Simulation summary

[SevenNet-0 (machine-learned potential)] K₂CuO₂ [No. 139]: elastic constant C44 = 8.88 GPa, Poisson's ratio (Voigt–Reuss–Hill average) = 0.315, polycrystalline P-wave velocity = 4.131 km s⁻¹, speed of sound (shear waves, polycrystal) = 2.148 km s⁻¹, Debye temperature from elastic constants = 262.1 K